First-principles data

compound  symmetry  system  functional  lattice contribution to the c-axis thermal conductivity at 300 K from Boltzmann transport theory at the r2SCAN level [W/(m·K)]
CaMg3O4  Pm-3m  temperature: 300  r2SCAN  13.06